Within HSE06-D3(BJ)//r2SCAN+rVV10, the reaction O-W(NtBu)2(NMe2)* + H2O2 → O-W(NtBu)2(OOH)* + HNMe2 (co-reactant's ligand exchange; following O-H* + W(NtBu)2(NMe2)2 → O-W(NtBu)2(NMe2)* + HNMe2; the grafted W is bonded to one O of the surface) on α-cristobalite SiO₂(101) surface with 4.9 single silanol groups/nm² (computational cell spanning 1.63 nm^2) is found to have a vacuum-referenced LUMO level of the slab after the step and desorption of any gaseous product of -1.61 eV.
Within HSE06-D3(BJ)//r2SCAN+rVV10, the etch step (*Ge)3GeH + MeOH(g) → (*Ge)3Ge(OCH3) + H2(g) (MeOH replacing H) on (111)-oriented germanium in which every top surface atom carries one H atom (lateral cell size: 1.25 nm²) (remark: its k-points omit Γ, so the gap may be too wide) is found to have a vacuum-referenced energy of the slab's lowest unoccupied state after reaction and desorption of any volatile product of -3.04 eV.